Relaxed structures from a DFT study of Co on Hf's site in HfZrO4 (P-1)

They can include metastable forms and reference structures, such as a clean host or a free molecule. Learned potentials proposed many of the starting structures, and made any amorphous part.

A periodic cell (CoHf11O48Zr12, atomic moments summing to 4.8 μB), relaxed in r2SCAN with forces of up to 0.27 eV/Å left:
72
Lattice="-6.0065 5.1987 -5.2178 -6.0416 -5.2094 -5.2139 -3.3502 0.0228 10.493" pbc="T T T"
O -8.546 -0.884 -7.037
Zr -10.277 0.211 -6.695
Hf -7.343 -2.387 -6.282
Hf -7.341 2.811 -6.293
O -9.057 1.728 -6.013
O -10.939 -1.287 -5.31
O -6.248 -3.896 -5.085
O -11.373 1.277 -5.053
O -6.25 1.305 -5.093
O -8.147 -1.729 -4.422
O -8.091 3.481 -4.411
Hf -9.84 -2.826 -4.117
Hf -9.788 2.388 -4.109
Zr -6.879 -0.272 -3.717
Zr -12.055 -0.22 -3.657
O -8.631 0.87 -3.407
O -5.321 -1.439 -2.762
O -10.472 -1.356 -2.697
O -5.312 3.835 -2.713
O -5.812 1.338 -2.482
O -5.877 -3.929 -2.405
O -10.942 1.36 -2.449
O -7.619 -0.893 -1.788
O -2.504 -0.884 -1.805
O -7.639 4.311 -1.78
O -12.771 -0.857 -1.736
Zr -9.346 0.221 -1.5
Zr -4.237 0.206 -1.515
Zr -14.509 0.247 -1.432
Hf -6.448 -2.406 -1.085
Hf -6.46 2.814 -1.074
O -8.185 -3.472 -0.764
O -8.182 1.743 -0.769
O -3.04 1.719 -0.792
O -10.027 -1.268 -0.081
O -4.895 -1.282 -0.111
O -5.373 1.277 0.133
O -10.511 1.293 0.164
O -12.363 -1.704 0.848
O -7.218 -1.73 0.824
O -7.219 3.484 0.829
Hf -8.929 -2.807 1.121
Hf -8.928 2.395 1.134
Zr -6.031 -0.221 1.539
Zr -0.863 -0.18 1.525
Zr -11.139 -0.224 1.562
O -12.925 0.937 1.843
O -7.759 0.886 1.825
O -2.621 0.892 1.819
O -7.757 -4.289 1.871
O -9.578 -1.352 2.521
O -4.442 -1.351 2.516
O -9.548 3.859 2.546
O -10.089 -3.847 2.783
O -10.071 1.367 2.776
O -4.933 1.365 2.757
O -6.747 -0.868 3.471
Zr -3.344 0.233 3.724
Zr -8.48 0.242 3.761
Hf -5.576 -2.381 4.16
Hf -5.561 2.833 4.168
O -7.303 -3.431 4.493
O -7.278 1.762 4.463
O -9.196 -1.196 5.111
O -4.054 -1.267 5.154
O -9.116 3.956 5.166
O -4.467 1.299 5.377
O -6.385 -1.744 6.087
Co -7.868 -2.842 6.361
Hf -8.039 2.409 6.364
Zr -5.126 -0.19 6.801
O -6.86 0.888 7.052

A periodic cell (CoHf11O48Zr12, charge +2, atomic moments summing to 0.9 μB), relaxed in r2SCAN with forces of up to 0.62 eV/Å left:
72
Lattice="-6.0065 5.1987 -5.2178 -6.0416 -5.2094 -5.2139 -3.3502 0.0228 10.493" pbc="T T T"
O -8.542 -0.901 -7.08
Zr -10.24 0.193 -6.704
Hf -7.339 -2.32 -6.301
Hf -7.313 2.815 -6.32
O -9.03 1.716 -6.04
O -10.931 -1.297 -5.318
O -6.252 -3.954 -5.118
O -11.373 1.27 -5.113
O -6.231 1.377 -5.105
O -8.113 3.496 -4.459
O -8.138 -1.709 -4.431
Hf -9.797 2.393 -4.17
Hf -9.815 -2.808 -4.107
Zr -6.921 -0.176 -3.802
Zr -12.036 -0.238 -3.695
O -4.206 -1.886 -3.633
O -8.622 0.896 -3.434
O -5.227 -1.302 -2.782
O -10.447 -1.355 -2.712
O -5.339 3.85 -2.714
O -5.775 -3.839 -2.543
O -10.914 1.34 -2.51
O -5.768 1.346 -2.481
O -12.73 -0.858 -1.758
O -7.51 -0.873 -1.842
O -2.484 -0.88 -1.845
O -7.672 4.286 -1.793
Zr -14.441 0.21 -1.459
Zr -9.294 0.201 -1.524
Zr -4.189 0.278 -1.466
Hf -6.454 -2.42 -1.066
Hf -6.45 2.809 -1.076
O -8.129 -3.51 -0.764
O -8.185 1.75 -0.78
O -2.986 1.724 -0.774
O -9.965 -1.274 -0.113
O -4.882 -1.267 -0.137
O -10.503 1.272 0.108
O -5.351 1.297 0.145
O -12.308 -1.728 0.833
O -7.182 -1.715 0.796
O -7.266 3.532 0.795
Hf -8.875 -2.78 1.108
Hf -8.933 2.386 1.119
Zr -0.931 -0.254 1.537
Zr -11.075 -0.244 1.509
Zr -6.011 -0.199 1.538
O -12.891 0.806 1.833
O -7.738 0.897 1.808
O -7.684 -4.228 1.922
O -2.613 0.903 1.861
O -4.424 -1.362 2.509
O -9.55 -1.346 2.488
O -9.493 3.894 2.549
O -10.058 1.382 2.739
O -10.042 -3.831 2.774
O -4.923 1.346 2.768
O -6.755 -0.924 3.491
Zr -3.361 0.226 3.728
Zr -8.451 0.262 3.746
Hf -5.557 -2.472 4.042
Hf -5.533 2.825 4.162
O -7.248 1.761 4.458
O -7.252 -3.44 4.668
O -9.295 -1.091 5.054
O -9.093 3.971 5.169
O -4.352 -1.307 5.254
O -4.398 1.316 5.373
Co -8.124 -3.399 6.331
Hf -8.009 2.433 6.352
Zr -5.04 -0.04 6.887
O -6.833 0.877 7.04

A periodic cell (CoHf11O48Zr12, charge +2, atomic moments summing to 4.8 μB), relaxed in r2SCAN with forces of up to 0.58 eV/Å left:
72
Lattice="-6.0065 5.1987 -5.2178 -6.0416 -5.2094 -5.2139 -3.3502 0.0228 10.493" pbc="T T T"
O -8.521 -0.88 -7.046
Zr -10.252 0.193 -6.729
Hf -7.332 -2.334 -6.286
Hf -7.318 2.813 -6.312
O -9.05 1.741 -6.07
O -10.933 -1.286 -5.322
O -6.289 -3.972 -5.143
O -11.372 1.264 -5.112
O -6.235 1.349 -5.116
O -8.122 -1.721 -4.41
O -8.088 3.464 -4.431
Hf -9.792 2.388 -4.179
Hf -9.817 -2.802 -4.103
Zr -6.922 -0.179 -3.794
Zr -12.039 -0.241 -3.697
O -4.112 -1.81 -3.505
O -8.629 0.875 -3.448
O -5.194 -1.238 -2.784
O -10.448 -1.358 -2.704
O -5.333 3.863 -2.717
O -5.813 -3.842 -2.515
O -10.905 1.331 -2.528
O -5.781 1.369 -2.482
O -7.493 -0.868 -1.831
O -2.443 -0.816 -1.776
O -7.67 4.304 -1.777
O -12.732 -0.85 -1.745
Zr -14.471 0.176 -1.488
Zr -9.296 0.19 -1.525
Zr -4.195 0.304 -1.445
Hf -6.464 -2.444 -1.055
Hf -6.461 2.818 -1.076
O -8.161 -3.489 -0.775
O -8.201 1.755 -0.791
O -3.008 1.768 -0.777
O -9.962 -1.277 -0.102
O -4.884 -1.266 -0.141
O -10.525 1.27 0.102
O -5.359 1.3 0.149
O -7.174 -1.745 0.825
O -7.254 3.499 0.813
O -12.301 -1.752 0.851
Hf -8.888 -2.789 1.115
Hf -8.94 2.375 1.115
Zr -11.077 -0.256 1.53
Zr -6.018 -0.203 1.537
Zr -0.923 -0.238 1.533
O -12.884 0.772 1.771
O -7.753 0.873 1.803
O -2.631 0.888 1.844
O -7.722 -4.284 1.871
O -9.539 -1.355 2.515
O -4.417 -1.369 2.502
O -9.509 3.88 2.545
O -10.06 1.379 2.739
O -10.053 -3.831 2.762
O -4.929 1.347 2.768
O -6.732 -0.906 3.505
Zr -3.367 0.227 3.729
Zr -8.451 0.247 3.752
Hf -5.521 -2.463 4.01
Hf -5.539 2.82 4.17
O -7.259 -3.41 4.539
O -7.256 1.759 4.454
O -9.241 -1.141 5.097
O -9.086 3.952 5.166
O -4.337 -1.306 5.253
O -4.416 1.311 5.373
Co -8.069 -3.323 6.23
Hf -8.017 2.436 6.352
Zr -5.065 -0.039 6.888
O -6.84 0.889 7.055

A periodic cell (CoHf11O48Zr12, charge +2, atomic moments summing to 2.7 μB), relaxed in r2SCAN with forces of up to 0.15 eV/Å left:
72
Lattice="-6.0065 5.1987 -5.2178 -6.0416 -5.2094 -5.2139 -3.3502 0.0228 10.493" pbc="T T T"
O -8.577 -0.853 -7.098
Zr -10.331 0.197 -6.644
Hf -7.369 -2.38 -6.304
Hf -7.345 2.788 -6.293
O -9.064 1.701 -6.025
O -10.939 -1.287 -5.296
O -6.231 1.231 -5.111
O -6.168 -3.838 -5.02
O -11.358 1.28 -5.003
O -8.133 -1.686 -4.474
O -8.099 3.48 -4.421
Hf -9.829 -2.82 -4.105
Hf -9.78 2.376 -4.097
Zr -6.847 -0.299 -3.688
Zr -12.052 -0.217 -3.638
O -8.595 0.876 -3.389
O -5.328 -1.575 -2.812
O -10.462 -1.357 -2.683
O -5.314 3.807 -2.704
O -5.805 1.288 -2.475
O -10.917 1.349 -2.432
O -6.008 -4.099 -2.23
O -7.61 -0.93 -1.795
O -2.517 -0.924 -1.828
O -7.689 4.235 -1.806
O -12.775 -0.853 -1.727
Zr -9.334 0.203 -1.497
Zr -4.218 0.192 -1.499
Zr -14.522 0.207 -1.431
Hf -6.454 -2.449 -1.068
Hf -6.447 2.781 -1.064
O -8.165 1.712 -0.75
O -3.003 1.696 -0.782
O -8.199 -3.499 -0.72
O -10.025 -1.261 -0.051
O -4.902 -1.289 -0.128
O -5.339 1.288 0.136
O -10.529 1.306 0.17
O -7.23 -1.719 0.825
O -12.405 -1.627 0.841
O -7.226 3.504 0.817
Hf -8.924 -2.812 1.143
Hf -8.931 2.41 1.135
Zr -11.1 -0.222 1.545
Zr -6.019 -0.22 1.517
Zr -0.86 -0.186 1.547
O -7.742 0.914 1.837
O -2.593 0.919 1.838
O -13.163 1.243 1.754
O -7.743 -4.271 1.915
O -9.593 -1.334 2.544
O -4.432 -1.345 2.504
O -9.547 3.87 2.553
O -10.088 -3.853 2.82
O -10.075 1.364 2.764
O -4.923 1.366 2.761
O -6.737 -0.872 3.433
Zr -3.357 0.246 3.734
Zr -8.435 0.251 3.74
Hf -5.517 -2.358 4.125
Hf -5.549 2.835 4.179
O -7.319 -3.37 4.462
O -7.26 1.758 4.474
O -9.027 -1.32 5.151
O -4.05 -1.26 5.158
O -9.142 3.952 5.172
O -4.484 1.318 5.399
O -6.406 -1.678 5.991
Co -7.926 -2.692 6.065
Hf -8.039 2.402 6.363
Zr -5.134 -0.176 6.801
O -6.843 0.92 7.083

A periodic cell (CoHf11O48Zr12, charge -5), relaxed in r2SCAN with forces of up to 0.17 eV/Å left:
72
Lattice="-6.0065 5.1987 -5.2178 -6.0416 -5.2094 -5.2139 -3.3502 0.0228 10.493" pbc="T T T"
O -8.538 -0.854 -6.969
Zr -10.256 0.279 -6.674
Hf -7.318 -2.38 -6.294
Hf -7.319 2.852 -6.244
O -9.037 1.782 -5.935
O -10.943 -1.247 -5.278
O -6.56 -4.008 -5.223
O -6.261 1.318 -5.054
O -11.353 1.329 -4.99
O -8.144 -1.738 -4.366
O -8.062 3.504 -4.339
Hf -9.829 -2.814 -4.118
Hf -9.77 2.421 -4.039
Zr -6.863 -0.284 -3.668
Zr -12.062 -0.198 -3.652
O -8.612 0.885 -3.37
O -10.457 -1.35 -2.696
O -5.29 3.854 -2.679
O -5.427 -1.248 -2.533
O -5.834 1.397 -2.468
O -10.94 1.348 -2.412
O -6 -3.962 -2.262
O -12.766 -0.889 -1.784
O -7.722 -0.92 -1.746
O -2.484 -0.825 -1.722
O -7.637 4.322 -1.738
Zr -9.363 0.238 -1.456
Zr -4.26 0.194 -1.5
Zr -14.487 0.299 -1.413
Hf -6.455 -2.383 -1.051
Hf -6.44 2.849 -1.063
O -8.249 -3.402 -0.775
O -8.117 1.744 -0.779
O -3.123 1.827 -0.831
O -10.062 -1.276 -0.096
O -4.873 -1.275 -0.022
O -10.334 1.304 0.191
O -5.377 1.263 0.152
O -12.331 -1.797 0.901
O -7.211 -1.742 0.891
O -7.147 3.422 0.861
Hf -8.968 -2.799 1.158
Hf -8.904 2.424 1.153
Zr -11.301 -0.113 1.54
Zr -0.799 -0.094 1.529
Zr -6.015 -0.218 1.602
O -7.85 -4.437 1.671
O -7.753 0.884 1.832
O -2.642 0.887 1.818
O -12.971 0.875 2.017
O -9.576 -1.291 2.506
O -4.404 -1.316 2.53
O -9.564 3.847 2.59
O -10.126 -3.775 2.707
O -10.073 1.395 2.817
O -4.934 1.393 2.755
O -6.657 -0.702 3.548
Zr -8.503 0.227 3.77
Zr -3.345 0.227 3.755
O -7.592 -3.08 3.85
Hf -5.573 2.837 4.18
Hf -5.72 -2.44 4.316
O -7.324 1.803 4.456
O -9.289 -1.118 5.109
O -3.893 -1.242 5.174
O -9.102 3.917 5.218
O -4.51 1.286 5.351
Co -7.302 -3.706 5.596
O -6.203 -1.734 6.139
Hf -8.047 2.422 6.387
Zr -5.135 -0.235 6.783
O -6.913 0.851 7.056

A periodic cell (CoHf11O48Zr12, charge -4, atomic moments summing to 1.2 μB), relaxed in r2SCAN with forces of up to 0.18 eV/Å left:
72
Lattice="-6.0065 5.1987 -5.2178 -6.0416 -5.2094 -5.2139 -3.3502 0.0228 10.493" pbc="T T T"
O -8.513 -0.886 -7.022
Zr -10.244 0.354 -6.835
Hf -7.323 -2.398 -6.288
Hf -7.313 2.828 -6.251
O -8.91 1.669 -5.876
O -6.503 -4.048 -5.288
O -10.961 -1.246 -5.3
O -6.218 1.326 -5.062
O -11.357 1.323 -5.04
O -8.144 -1.757 -4.385
O -8.06 3.476 -4.365
Hf -9.854 -2.806 -4.145
Hf -9.78 2.388 -4.082
Zr -6.905 -0.256 -3.709
Zr -12.038 -0.2 -3.678
O -8.613 0.888 -3.351
Co -4.393 -2.756 -3.148
O -10.458 -1.357 -2.703
O -5.306 3.861 -2.725
O -5.416 -1.211 -2.629
O -5.819 1.404 -2.473
O -6.094 -3.947 -2.446
O -10.927 1.346 -2.447
O -12.765 -0.875 -1.76
O -7.68 -0.902 -1.758
O -7.655 4.303 -1.77
O -2.441 -0.818 -1.731
Zr -9.348 0.229 -1.474
Zr -4.236 0.209 -1.503
Hf -6.389 -2.406 -1.098
Hf -6.438 2.861 -1.076
O -8.21 -3.446 -0.803
O -8.154 1.748 -0.766
O -3.116 1.82 -0.846
O -10.033 -1.288 -0.094
O -4.833 -1.263 -0.042
O -5.391 1.267 0.133
O -10.462 1.278 0.164
O -7.19 -1.754 0.843
O -12.318 -1.788 0.859
O -7.185 3.446 0.857
Hf -8.938 -2.816 1.087
Hf -8.918 2.401 1.125
Zr -0.847 -0.132 1.479
Zr -11.178 -0.223 1.588
Zr -6.016 -0.231 1.555
O -7.81 -4.383 1.735
O -12.837 0.821 1.778
O -7.758 0.865 1.81
O -2.696 0.852 1.765
O -4.451 -1.356 2.549
O -9.515 -1.344 2.511
O -9.539 3.854 2.546
O -10.073 -3.791 2.688
O -4.96 1.374 2.741
O -10.043 1.382 2.796
O -6.727 -0.819 3.503
Zr -3.34 0.225 3.715
Zr -8.521 -4.916 3.762
Zr -8.496 0.232 3.77
O -7.302 -3.466 4.226
Hf -5.572 2.832 4.158
Hf -5.678 -2.404 4.268
O -7.285 1.762 4.45
O -9.288 -1.13 5.086
O -3.94 -1.256 5.153
O -9.048 3.933 5.17
O -4.488 1.274 5.33
O -6.231 -1.762 6.135
Hf -8.029 2.419 6.387
Zr -5.128 -0.239 6.767
O -6.875 0.861 7.053

A periodic cell (CoHf11O48Zr12, charge -3, atomic moments summing to 2 μB), relaxed in r2SCAN with forces of up to 0.25 eV/Å left:
72
Lattice="-6.0065 5.1987 -5.2178 -6.0416 -5.2094 -5.2139 -3.3502 0.0228 10.493" pbc="T T T"
O -8.526 -0.857 -6.958
Zr -10.255 0.287 -6.728
Hf -7.336 -2.379 -6.257
Hf -7.333 2.852 -6.245
O -9.049 1.781 -5.962
O -10.951 -1.242 -5.29
O -6.407 -3.94 -5.157
O -6.261 1.317 -5.054
O -11.358 1.323 -5.005
O -8.137 -1.731 -4.363
O -8.066 3.505 -4.35
Hf -9.837 -2.802 -4.11
Hf -9.774 2.408 -4.054
Zr -6.864 -0.276 -3.649
Zr -12.062 -0.189 -3.647
O -8.606 0.89 -3.365
O -10.476 -1.347 -2.681
O -5.308 3.861 -2.684
O -5.411 -1.259 -2.533
O -10.92 1.365 -2.438
O -5.836 1.401 -2.449
O -5.968 -3.937 -2.293
O -7.715 -0.908 -1.736
O -12.757 -0.823 -1.708
O -2.495 -0.836 -1.743
O -7.644 4.329 -1.735
Zr -9.374 0.237 -1.463
Zr -4.267 0.201 -1.486
Hf -6.45 -2.376 -1.037
Hf -6.462 2.85 -1.041
O -8.236 -3.411 -0.763
O -3.089 1.798 -0.802
O -8.177 1.754 -0.748
O -10.051 -1.264 -0.056
O -4.877 -1.257 -0.004
O -10.506 1.3 0.177
O -5.385 1.285 0.157
O -12.337 -1.768 0.901
O -7.219 -1.74 0.897
O -7.179 3.435 0.893
Hf -8.969 -2.803 1.146
Hf -8.941 2.413 1.149
Zr -11.212 -0.181 1.615
Zr -6.037 -0.199 1.586
Zr -0.822 -0.109 1.553
O -7.845 -4.405 1.728
O -7.784 0.876 1.831
O -2.648 0.893 1.825
O -12.908 0.818 1.887
O -9.567 -1.324 2.558
O -4.45 -1.339 2.575
O -9.558 3.865 2.585
O -10.096 -3.793 2.758
O -10.068 1.397 2.816
O -4.945 1.388 2.768
O -6.709 -0.744 3.532
Zr -8.519 -4.913 3.78
Zr -8.507 0.25 3.796
Zr -3.341 0.252 3.758
O -7.323 -3.34 4.061
Hf -5.616 -2.348 4.217
Hf -5.575 2.845 4.192
O -7.319 1.812 4.46
O -9.213 -1.166 5.146
O -3.926 -1.237 5.174
O -9.094 3.961 5.207
O -4.51 1.294 5.372
Co -7.891 -3.05 5.98
O -6.241 -1.76 6.089
Hf -8.048 2.427 6.396
Zr -5.177 -0.246 6.783
O -6.915 0.863 7.06

A periodic cell (CoHf11O48Zr12, charge -3, atomic moments summing to 2 μB), relaxed in r2SCAN with forces of up to 0.32 eV/Å left:
72
Lattice="-6.0065 5.1987 -5.2178 -6.0416 -5.2094 -5.2139 -3.3502 0.0228 10.493" pbc="T T T"
O -8.495 -0.871 -6.975
Zr -10.226 0.26 -6.742
Hf -7.319 -2.398 -6.287
Hf -7.306 2.83 -6.266
O -9.022 1.758 -5.982
O -10.922 -1.263 -5.307
O -6.431 -3.973 -5.194
O -6.233 1.289 -5.075
O -11.331 1.3 -5.028
O -8.115 -1.75 -4.383
O -8.036 3.479 -4.371
Hf -9.81 -2.825 -4.128
Hf -9.747 2.387 -4.076
Zr -6.839 -0.3 -3.672
Zr -12.033 -0.211 -3.665
O -8.583 0.868 -3.385
O -10.452 -1.367 -2.702
O -5.272 3.843 -2.702
O -5.386 -1.272 -2.554
O -10.895 1.345 -2.455
O -5.811 1.384 -2.472
O -5.926 -3.941 -2.328
O -7.693 -0.937 -1.761
O -2.469 -0.856 -1.759
O -7.612 4.309 -1.761
O -12.741 -0.866 -1.737
Zr -9.343 0.213 -1.484
Zr -4.242 0.183 -1.507
Zr -14.497 0.266 -1.45
Hf -6.421 -2.392 -1.058
Hf -6.43 2.829 -1.065
O -8.198 -3.444 -0.777
O -8.146 1.731 -0.767
O -3.074 1.785 -0.824
O -10.025 -1.289 -0.081
O -4.849 -1.279 -0.025
O -5.362 1.264 0.14
O -10.467 1.275 0.162
O -12.31 -1.789 0.878
O -7.198 -1.753 0.868
O -7.157 3.427 0.864
Hf -8.943 -2.827 1.122
Hf -8.909 2.392 1.133
Zr -0.789 -0.137 1.534
Zr -11.179 -0.205 1.59
Zr -6.01 -0.224 1.565
O -7.798 -4.399 1.736
O -7.75 0.864 1.82
O -2.618 0.873 1.806
O -12.866 0.792 1.877
O -9.54 -1.342 2.53
O -4.419 -1.358 2.553
O -9.536 3.844 2.561
O -10.061 -3.81 2.734
O -4.919 1.364 2.749
O -10.037 1.372 2.799
O -6.693 -0.791 3.499
Zr -3.311 0.231 3.734
Zr -8.48 0.22 3.779
O -7.27 -3.395 4.127
Hf -5.586 -2.366 4.206
Hf -5.551 2.82 4.173
O -7.284 1.77 4.453
O -3.897 -1.264 5.148
O -9.198 -1.197 5.122
O -9.064 3.93 5.183
O -4.48 1.267 5.353
Co -7.972 -3.2 6.009
O -6.21 -1.774 6.063
Hf -8.021 2.404 6.38
Zr -5.151 -0.27 6.765
O -6.881 0.849 7.05

A periodic cell (CoHf11O48Zr12, charge -3, atomic moments summing to 2 μB), relaxed in r2SCAN with forces of up to 0.32 eV/Å left:
72
Lattice="-6.0065 5.1987 -5.2178 -6.0416 -5.2094 -5.2139 -3.3502 0.0228 10.493" pbc="T T T"
O -8.524 -0.873 -6.993
Zr -10.251 0.279 -6.769
Hf -7.331 -2.402 -6.279
Hf -7.329 2.836 -6.27
O -9.046 1.764 -5.989
O -10.941 -1.255 -5.318
O -6.425 -3.987 -5.19
O -6.255 1.288 -5.077
O -11.35 1.313 -5.023
O -8.13 -1.747 -4.393
O -8.062 3.481 -4.376
Hf -9.835 -2.82 -4.134
Hf -9.772 2.389 -4.074
Zr -6.859 -0.299 -3.668
Zr -12.051 -0.207 -3.669
O -8.601 0.874 -3.386
O -10.466 -1.364 -2.71
O -5.305 3.828 -2.71
O -5.379 -1.315 -2.588
O -5.827 1.362 -2.47
O -10.91 1.347 -2.449
O -5.987 -3.982 -2.303
O -12.768 -0.885 -1.759
O -7.692 -0.926 -1.769
O -2.474 -0.843 -1.753
O -7.653 4.289 -1.776
Zr -9.361 0.224 -1.481
Zr -4.25 0.184 -1.508
Zr -14.518 0.26 -1.445
Hf -6.441 -2.4 -1.066
Hf -6.447 2.833 -1.07
O -8.22 -3.439 -0.779
O -8.156 1.723 -0.76
O -3.087 1.786 -0.826
O -10.048 -1.273 -0.089
O -4.873 -1.273 -0.036
O -5.377 1.27 0.138
O -10.483 1.293 0.169
O -7.223 -1.736 0.849
O -7.178 3.445 0.847
O -12.34 -1.774 0.866
Hf -8.961 -2.803 1.117
Hf -8.928 2.403 1.131
Zr -0.824 -0.136 1.524
Zr -11.228 -0.184 1.585
Zr -6.029 -0.222 1.56
O -7.81 -4.368 1.756
O -12.923 0.828 1.84
O -7.761 0.882 1.829
O -2.646 0.874 1.799
O -9.565 -1.334 2.529
O -4.454 -1.354 2.551
O -9.531 3.855 2.566
O -10.073 -3.8 2.74
O -10.065 1.385 2.795
O -4.944 1.362 2.751
O -6.748 -0.83 3.481
Zr -3.33 0.23 3.732
Zr -8.507 0.232 3.766
O -7.255 -3.485 4.228
Hf -5.621 -2.365 4.23
Hf -5.57 2.826 4.167
O -7.295 1.758 4.456
O -3.9 -1.256 5.148
O -9.19 -1.201 5.128
O -9.079 3.934 5.182
O -4.49 1.287 5.351
Co -7.888 -2.781 6.055
O -6.211 -1.705 6.085
Hf -8.038 2.396 6.376
Zr -5.126 -0.226 6.776
O -6.885 0.867 7.061

A periodic cell (CoHf11O48Zr12, charge -4, atomic moments summing to 1.1 μB), relaxed in r2SCAN with forces of up to 0.20 eV/Å left:
72
Lattice="-6.0065 5.1987 -5.2178 -6.0416 -5.2094 -5.2139 -3.3502 0.0228 10.493" pbc="T T T"
O -8.529 -0.864 -6.962
Zr -10.259 0.268 -6.687
Hf -7.337 -2.392 -6.274
Hf -7.333 2.847 -6.246
O -9.046 1.772 -5.946
O -10.946 -1.242 -5.282
O -6.592 -4.02 -5.241
O -6.257 1.318 -5.05
O -11.357 1.323 -4.994
O -8.146 -1.742 -4.357
O -8.068 3.5 -4.347
Hf -9.838 -2.811 -4.115
Hf -9.771 2.412 -4.048
Zr -6.865 -0.284 -3.666
Zr -12.069 -0.192 -3.644
O -8.617 0.881 -3.37
O -10.471 -1.349 -2.685
O -5.287 3.859 -2.681
O -5.424 -1.246 -2.538
O -5.838 1.403 -2.465
O -10.933 1.357 -2.412
O -5.96 -3.953 -2.288
O -7.718 -0.916 -1.739
O -12.758 -0.833 -1.73
O -2.496 -0.836 -1.744
O -7.634 4.328 -1.741
Zr -9.36 0.236 -1.46
Zr -4.265 0.199 -1.502
Hf -6.442 -2.379 -1.056
Hf -6.449 2.849 -1.058
O -8.233 -3.405 -0.78
O -8.145 1.754 -0.77
O -3.138 1.828 -0.827
O -10.051 -1.272 -0.073
O -4.87 -1.268 -0.019
O -5.392 1.271 0.149
O -10.401 1.291 0.195
O -12.327 -1.772 0.898
O -7.209 -1.747 0.89
O -7.155 3.42 0.882
Hf -8.957 -2.816 1.143
Hf -8.918 2.416 1.15
Zr -0.802 -0.101 1.525
Zr -11.194 -0.193 1.599
Zr -6.026 -0.206 1.582
O -7.857 -4.441 1.679
O -7.772 0.873 1.827
O -2.648 0.885 1.817
O -12.876 0.824 1.98
O -9.561 -1.311 2.524
O -4.432 -1.334 2.551
O -9.573 3.846 2.581
O -10.118 -3.777 2.709
O -10.061 1.387 2.825
O -4.941 1.392 2.753
O -6.67 -0.704 3.538
Zr -3.334 0.245 3.747
Zr -8.535 -4.914 3.79
Zr -8.501 0.242 3.793
O -7.484 -3.166 3.885
Hf -5.648 -2.357 4.242
Hf -5.573 2.844 4.181
O -7.318 1.815 4.455
O -9.282 -1.13 5.11
O -3.903 -1.242 5.157
O -9.107 3.916 5.208
O -4.507 1.291 5.348
Co -7.387 -3.582 5.674
O -6.212 -1.735 6.081
Hf -8.05 2.43 6.391
Zr -5.153 -0.234 6.777
O -6.911 0.862 7.052
